Calculated properties

CaMg$_{2}$Rh (Pnma) by r²SCAN -> energy of formation -0.39 eV per atom
Ba$_{2}$CaCuNi$_{2}$F$_{14}$ (C2/c) by r2SCAN+U -> calculated band gap 1.15 eV